Simulation summary

r2SCAN on r2SCAN+rVV10 geometries predicts that a Si atom (in H2ISi; bonded to 2 H and I, and to N of the surface) of reacted SiH2I2 (split into H2ISi (on N and Si) and I (on Si)) on clean β-Si₃N₄(0001) slab (θ = 0.67 nm⁻²) (remark: the surface is metastable, as it has a lower form; other products may be lower) has a Bader charge of Si (ground state) of 2.61 e, a Bader charge of Si (with the core hole, counting its charge) of 1.75 e and an adsorbate's gain of Bader electrons with the core hole (which overstates the charge transfer) of 0.43.